Calculated properties

Compound	Symmetry	Functional	Formation energy [eV/atom]
orthorhombic RbNi(SeH)Se	Pnma	r²SCAN+rVV10	-0.55